Calculated properties

When an O atom (bonded to 3 Ga; 3.81 Å from the defect) (the higher in coupling of 2 such) at interstitial H (charge +1; as a hydroxyl; nearest metals Ga at 2.3 Å, Ga at 2.4 Å, Ga at 2.5 Å, Ga at 2.7 Å and Ga at 3.1 Å) in Ga₂O₃ (amorphous) is calculated with r2SCAN (remark: such values missed their lab check; a learned potential made the glass), the quadrupole coupling C_Q of ¹⁷O is 5.71 MHz and the field-gradient asymmetry η is 0.09.
When Mo on Si's site in 3C-SiC [F-43m] (charge +2, no free-carrier scattering, 1e20 defects/cm³) is calculated with HSE06 (partly with r2SCAN force constants) + T-matrix and Boltzmann transport (remark: the same calculation in r2SCAN missed its lab check on dopants that give free carriers; the defect's scattering is probably a little low; may not be converged in the phonon mesh; from a small supercell, whose images affect the defect strongly), the reduction of the lattice thermal conductivity at 300 K is 62 % and the added thermal resistivity at 300 K is 3.0 m K/kW.
We ran RPBE on the Σ9 (221)[1-10] symmetric tilt grain boundary in fluorite NiSi2 (remark: not checked against measurements) and found that its grain boundary energy is 0.617 J/m².
We ran binary-encounter-Bethe (BEB) theory on Hartree-Fock orbitals with an ωB97M-V threshold on gaseous SiPhCl2 (name: dichloro(phenyl)silicon) (remark: not checked against measurements) and found that its total electron-impact ionization cross section at 8 eV is 0.0228 Å², its total electron-impact ionization cross section at 10 eV is 0.315 Å², its total electron-impact ionization cross section at 12 eV is 1.10 Å², its total electron-impact ionization cross section at 15 eV is 3.08 Å², its total electron-impact ionization cross section at 20 eV is 7.64 Å² and its total electron-impact ionization cross section at 30 eV is 14.3 Å².
When the first transition state in the aqueous cleavage of the Si-O bond of SiF3-OSi(OH)2F (a cluster model of SiO2) by HF (3 further explicit waters, etchant at 1 mol/L, associative path; at this point: Si-F forms and H transfer) is calculated with B3LYP-D4/C-PCM, the Si-O distance (bond to the leaving group) is 1.594 Å, the magnitude of the imaginary frequency is 189 cm-1, the Si-F distance (forming bond) is 2.322 Å and the angle between the forming bond and the bond to the leaving group is 82 degrees.
We ran PBE0-D3(BJ)//ωB97X-D3(BJ) on the gas-phase ion-pair formation e⁻ + V(O)Me2 → VMe2⁺ (rearranged) + O⁻ + e⁻ (remark: not checked against measurements) and found that its thermochemical threshold energy at 0 K is 11.29 eV.
We ran harmonic transition-state theory on r2SCAN+rVV10//rev-vdW-DF2 on the reaction Pt(CH3)(CO)* → Pt(CH3)* + CO* on Si-terminated PtSi(011) (axes b < a < c) (remark: the same calculation in rev-vdW-DF2 missed its lab check on barriers; a pose with a barely broken bond is lower) and found that its log10 of the forward rate constant in s⁻¹ (200 °C) is 0.7, its log10 of the forward rate constant in s⁻¹ (300 °C) is 2.8 and its log10 of the forward rate constant in s⁻¹ (400 °C) is 4.2.
We ran LAK on r2SCAN geometries on an O atom (bonded to 2 In and 1 Ga; 1.69 Å from the defect) at interstitial H (charge -1; as a hydroxyl; nearest metals Zn at 2.3 Å, Ga at 2.4 Å, Zn at 2.7 Å, In at 2.8 Å and Ga at 2.8 Å) in amorphous 3:1:2 indium-gallium-zinc oxide (remark: such values missed their lab check; a learned potential made the glass; it may ionize in a larger cell; metals trap two of the electrons, and in HSE06 such forms are almost never as stable as charge +1; includes a lasting rearrangement of the glass) and found that its quadrupole coupling C_Q of ¹⁷O is 4.02 MHz.
We ran r2SCAN+rVV10 on BeO (wurtzite), Mg content 8.33% of cation sites (zero stress, one Be₄₄Mg₄O₄₈ special quasirandom structure (SQS)) and found that its mean Bader charge of Be is 1.76 e, its mean Bader charge of Mg is 1.73 e and its mean Bader charge of O is -1.75 e.
We ran r2SCAN on a Fe-on-B substitution (FeB) in zincblende boron monophosphide and found that its unpaired electrons (charge +1) is 0.0, its unpaired electrons (charge 0) is 1 and its local moment on the Fe atom (charge 0, in its PAW sphere) is 0.72 μB.
We ran r2SCAN on polar orthorhombic (Pca21) ZrO2 with Al on 3.12% of the cation sites and Ta on 3.12% of the cation sites (stress-free, one quasi-random Zr30AlTaO64 cell) (remark: not checked against measurements) and found that its mean optical permittivity is 5.01.
We ran transition-state theory on r2SCAN+rVV10 on HfCl4 adsorbed on a full inhibitor layer of (dimethylamino)trimethylsilane (bound by SiMe3(NMe2) → SiC5H14N* + ½ H2; 0.9 per nm²) on NiSi(010) (bare, space group Pnma, shortest axis b) (simulation cell cross-section 1.13 nm²) (remark: not checked against measurements; the slab has a lower form; with estimated vibrations) and found that its Arrhenius activation energy of molecular desorption (250 °C) is 1.69 eV, its log10 of the prefactor of molecular desorption in s⁻¹ (250 °C) is 18.0, its log10 of the rate constant of molecular desorption in s⁻¹ (150 °C) is -2.1, its log10 of the rate constant of molecular desorption in s⁻¹ (250 °C) is 1.7 and its log10 of the rate constant of molecular desorption in s⁻¹ (350 °C) is 4.3.
We ran optB88-vdW//rev-vdW-DF2 on the reaction Mo(N(CH3)2)3(NH3)* → Mo(N(CH3)2)3* + NH3* on Mo/N-terminated β-Mo2N(001) (remark: the same calculation in rev-vdW-DF2 missed its lab check) and found that its activation barrier from the adsorbed reactant is 0.62 eV.
When aluminum- and tantalum-codoped HfO₂, space group Pbcn (No. 60), cation-site fractions 12.5% Al and 12.5% Ta (zero stress, one Hf₂₄Al₄Ta₄O₆₄ special quasirandom structure (SQS)) is calculated with PBEsol (remark: not checked against measurements), the energy relative to the polar Pca21 phase is -8.3 meV per formula unit.
When the gas-phase reaction Sn(iPr-amd)2 → Sn(iPr-amd) + iPr-amd (iPr-amd: N,N'-diisopropylacetamidinato) is calculated with PBE0-D3(BJ) (remark: not checked against measurements), the bond dissociation enthalpy at 298 K is 289.9 kJ/mol and the reaction entropy at 298 K and 1 bar is 246 J/(mol K).
We ran RPBE on Cr on Al's site in Al [Fm-3m] and found that its local moment on the solute is 2.4 μB and its change in the total moment from the defect is 2.5 μB.
When the reaction BuSH → SBu* + H* (by S-H scission; BuSH = butanethiol) on (0001)-oriented wurtzite ZnO with a hydroxyl-terminated surface carrying 5.6 bridged OH groups/nm² (10 Pa gas pressure, 1.08 nm² cell) is calculated with transition-state theory on rev-vdW-DF2//r2SCAN+rVV10 (remark: this method missed its lab check on sticking probabilities; includes a rearrangement of the surface; no saddle was found; other bonds change too; the polar slab has an unscreened field; the product can fall back, so it assumes a further step that takes 1 s), the log10 of the net rate per site in s⁻¹, ignoring competing reactions (150 °C) is 4.4, the log10 of the net rate per site in s⁻¹, ignoring competing reactions (250 °C) is 2.0, the log10 of the net rate per site in s⁻¹, ignoring competing reactions (350 °C) is -0.6 and the log10 of the net rate per site in s⁻¹, ignoring competing reactions (450 °C) is -2.4.
When wurtzite Al0.75Sc0.25N with Zn on 4.17% of the cation sites and Si on 4.17% of the cation sites (stress-free, one quasi-random Al32Sc12Si2Zn2N48 cell, single domain) is calculated with LDA (remark: not checked against measurements), the elastic constant C11 is 324 GPa, the elastic constant C12 is 154 GPa, the elastic constant C13 is 136 GPa, the elastic constant C33 is 233 GPa and the elastic constant C44 is 99 GPa.
When the gas-phase reaction MnCl → Mn + Cl is calculated with PBE0-D3(BJ), the Mn-Cl distance to the leaving ligand in the reactant is 2.233 Å, the total Wiberg-Mayer bond order to the leaving ligand is 0.53, the relaxed force constant of the bond that breaks is 183 N/m, the Bader charge on the leaving ligand in the reactant is -0.71 e and the electronic dissociation energy to unrelaxed fragments is 370 kJ/mol.
We ran PBE0-D4//rev-vdW-DF2 on solid Hf(hmds)(C5H5)Cl2 (hypothetical molecular crystal built by substitution into the Ti analogue's structure, P1̄, 2 f.u. per primitive cell) (remark: the same calculation in rev-vdW-DF2 missed its lab check on differences between like compounds) and found that its static sublimation energy (no vibrations) is 104.6 kJ/mol, its sublimation enthalpy at 298 K (estimated as the static energy minus 2RT) is 99.7 kJ/mol and its D4 dispersion part of the static sublimation energy is 114.0 kJ/mol.
When gaseous HfF4(NMe3)⁻ (doublet, anion of: tetrafluoro(trimethylamine)hafnium) is calculated with ωB97X-D3(BJ) (remark: the ion is at best metastable), the zero-point energy is 3.553 eV.
We ran r2SCAN on an O atom (bonded to 1 Ga and 2 Zn; 3.26 Å from the defect) at an O vacancy (charge 0; the missing O was bonded to 4 Zn; nearest metals Zn at 1.4 Å, Zn at 1.9 Å, Zn at 1.9 Å, Ga at 3.3 Å and Zn at 3.5 Å) in amorphous GaZnO_x (Ga/Zn = 1/5) (remark: such values missed their lab check; a learned potential made the glass) and found that its quadrupole coupling C_Q of ¹⁷O is 5.17 MHz and its field-gradient asymmetry η is 0.37.
When the elementary step CH₃C(C)CH₂* + * → CH₃C(C)CH* + H* on Ru(101̄1) is calculated with r2SCAN+rVV10//rev-vdW-DF2 (remark: the same calculation in rev-vdW-DF2 missed its lab check), the activation barrier from the adsorbed reactant is 0.31 eV.
When a P42/nmc-phase Hf₀.₅Zr₀.₅O₂(100) slab between two Ti-terminated TiN(111) contacts held at the same potential (8 cation planes thick, ordered alloy, clamped to the polar phase's lattice, pseudocubic indices, fourfold axis in the plane along the polar phase's long axis, rock-salt TiN strained to fit the film, abrupt single-domain model) is calculated with r2SCAN+rVV10 (remark: not checked against measurements), the lower principal strain of the electrode to fit the film (positive if tensile) is 1.2 % and the higher principal strain of the electrode to fit the film (positive if tensile) is 1.4 %.